According to MS2, carbon on the boron site (C$_{B}$) in orthorhombic B$_{2}$Os (Pmmn, No. 59) (25% C doping) has a density of states within about 0.4 eV of the Fermi level of 0.185 states/eV per atom.
According to r2SCAN, gold on the cobalt site (Au$_{Co}$) (site 2 of 2) in Co$_{3}$NiSi$_{8}$ (Cmmm, No. 65) (sublattice concentration 1/6) has a density of states within about 0.4 eV of the Fermi level of 0.184 states/eV per atom.
According to r2SCAN, α-Fe2O3 (R-3c) has a density of states within about 0.4 eV of the Fermi level of 0.197 states/eV per atom, a spin polarisation near the Fermi level of -21.32 % and a largest spin moment on one atom of 4.183 μB. In the lab, it shows an ordered moment of 4.9 μB (α, for Fe).
At the optB88-vdW level, selenium on the sulfur site (Se$_{S}$) (next to 1 Hf and 2 Pt) in HfPtS$_{2}$Te$_{2}$ (Pm, No. 6) (sublattice concentration 1/8) shows a density of states within about 0.4 eV of the Fermi level of 0.202 states/eV per atom.
At the AM05 level, NbC (P63/mmc) shows a density of states within about 0.4 eV of the Fermi level of 0.486 states/eV per atom.
At the r2SCAN level, antimony on the germanium site (Sb$_{Ge}$) in Ge$_{2}$Ni$_{2}$Th (I4/mmm, No. 139) ((001) biaxial strain ε$_{∥}$ = +0.75% (ordered-cell indexing), 1 of 10 sublattice sites) shows a density of states within about 0.4 eV of the Fermi level of 0.548 states/eV per atom.
At the LDA level, C$_{4}$MoSi$_{3}$ (P3m1, No. 156) (remark: doubtful: the average over energy may be far from the value at the Fermi level itself, and can even change the other way) shows a density of states within about 0.4 eV of the Fermi level of 0.305 states/eV per atom.
At the LDA level, Al$_{4}$FeHgS$_{8}$ (F-43m, No. 216) shows a density of states within about 0.4 eV of the Fermi level of 0.216 states/eV per atom, a spin polarisation near the Fermi level of -99.35 % and a largest spin moment on one atom of 3.436 μB.
According to LDA, NiZnSe2 (R-3m) (under -1.6% of biaxial strain in the (0001) plane ({111} on the underlying cubic axes)) has a density of states within about 0.4 eV of the Fermi level of 0.603 states/eV per atom.
At the LDA level, gallium on the cobalt site (Ga$_{Co}$) (6-fold site) in Co$_{9}$S$_{8}$ (I4/mmm, No. 139) (sublattice concentration 1/18) shows a density of states within about 0.4 eV of the Fermi level of 0.565 states/eV per atom.
At the PBE+D3(BJ) level, lead on the bismuth site (Pb$_{Bi}$) in BiSe$_{4}$V (P-6m2, No. 187) (sublattice concentration 1/4) shows a density of states within about 0.4 eV of the Fermi level of 0.623 states/eV per atom, a spin polarisation near the Fermi level of -6.93 %, a net spin moment of the cell of 3.872 μB and a largest spin moment on one atom of 0.976 μB.
According to LDA, a neutral S vacancy in Ti2SSe3 (P3m1) (24-atom cell) (remark: doubtful) has a density of states within about 0.4 eV of the Fermi level of 0.468 states/eV per atom.
According to PBEsol, Pb substituting for Al (site 2 of 3) in InAl5As6 (P-3m1) (20% Pb) has a density of states within about 0.4 eV of the Fermi level of 0.347 states/eV per atom.
At the PBE level, zirconium on the titanium site (Zr$_{Ti}$) in CNTiW (P3m1, No. 156) (25% Zr doping) shows a density of states within about 0.4 eV of the Fermi level of 0.363 states/eV per atom, a spin polarisation near the Fermi level of -4.54 % and a largest spin moment on one atom of 0.474 μB.
According to PBEsol, gold on the lithium site (Au$_{Li}$) (next to 5 As and 4 Fe) in As$_{3}$Fe$_{4}$Li$_{4}$P (Amm2, No. 38) (12.5% Au doping) has a density of states within about 0.4 eV of the Fermi level of 0.577 states/eV per atom.
According to TPSS, Al$_{4}$C$_{5}$HfZr (R3m, No. 160) has a density of states within about 0.4 eV of the Fermi level of 0.156 states/eV per atom.
According to PBE+D3(BJ), S$_{2}$Se$_{2}$TiZr (Pm, No. 6) has a density of states within about 0.4 eV of the Fermi level of 0.196 states/eV per atom.
At the PBE+D3(BJ) level, S$_{2}$Se$_{2}$VW (P3m1, No. 156) shows a density of states within about 0.4 eV of the Fermi level of 0.303 states/eV per atom, a spin polarisation near the Fermi level of -19.40 % and a largest spin moment on one atom of 0.642 μB.
At the PBEsol level, a neutral Hf-on-V antisite in HfVO4 (Cmmm) (24-atom cell) (remark: doubtful) shows a density of states within about 0.4 eV of the Fermi level of 0.358 states/eV per atom and a spin polarisation near the Fermi level of 98.25 %.
At the WC level, Ca2N (R-3m) shows a density of states within about 0.4 eV of the Fermi level of 0.304 states/eV per atom.
According to PBEsol, a neutral W-on-Ge antisite in WMoGeSi3 (P4mm) (24-atom cell) has a density of states within about 0.4 eV of the Fermi level of 0.313 states/eV per atom.
At the LDA level, neutral titanium on the tantalum site (Ti$_{Ta}$) in N$_{2}$TaTi (P-3m1, No. 164) (36 atoms per supercell) shows a density of states within about 0.4 eV of the Fermi level of 0.545 states/eV per atom.
According to PBE, molybdenum on the titanium site (Mo$_{Ti}$) (site 2 of 2) in LiO$_{4}$Ti$_{2}$ (Imm2, No. 44) (sublattice concentration 1/10) has a density of states within about 0.4 eV of the Fermi level of 0.207 states/eV per atom, a spin polarisation near the Fermi level of 0.92 %, a net spin moment of the cell of 1.116 μB and a largest spin moment on one atom of 0.929 μB.
According to LDA, a sheet of HfZrSn2Te8 has a density of states within about 0.4 eV of the Fermi level of 0.415 states/eV per atom and an energy of mixing from ZrSnTe4 and HfSnTe4 as such sheets of -0.003 meV/atom.
At the PBEsol level, ordered NiAs$_{0.5}$Sb$_{0.5}$ (P-6m2, No. 187) shows a density of states within about 0.4 eV of the Fermi level of 0.602 states/eV per atom.
At the PBEsol level, A15 Nb$_{3}$Sn shows a density of states within about 0.4 eV of the Fermi level of 1.165 states/eV per atom.
According to PBE, zirconium on the titanium site (Zr$_{Ti}$) (site 3 of 3) in C$_{2}$HfN$_{2}$Ti$_{3}$ (Pm, No. 6) (sublattice concentration 1/12) has a density of states within about 0.4 eV of the Fermi level of 0.311 states/eV per atom.
At the PBE level, Ag shows a density of states within about 0.4 eV of the Fermi level of 0.290 states/eV per atom.
At the PBE level, a neutral silicon-site vacancy (V$_{Si}$) (site 1 of 2) in Si$_{4}$TaTi$_{3}$ (Pmmm, No. 47) (32 atoms per supercell) shows a density of states within about 0.4 eV of the Fermi level of 0.682 states/eV per atom.
At the PBEsol level, germanium on the silicon site (Ge$_{Si}$) (next to 6 Ni and 3 Pd) in NiPdSi (P31m, No. 157) (sublattice concentration 1/9) shows a density of states within about 0.4 eV of the Fermi level of 0.279 states/eV per atom.
According to r2SCAN, a neutral N vacancy (next to 3 Cr and 3 Hf) in HfZrCrN3 (P3m1) (36-atom cell) has a density of states within about 0.4 eV of the Fermi level of 0.284 states/eV per atom, a spin polarisation near the Fermi level of -7.49 %, a net spin moment of the cell of 0.759 μB and a largest spin moment on one atom of 2.133 μB.
According to PBE, NiPdSi$_{2}$ (P2$_{1}$/m, No. 11) has a density of states within about 0.4 eV of the Fermi level of 0.319 states/eV per atom.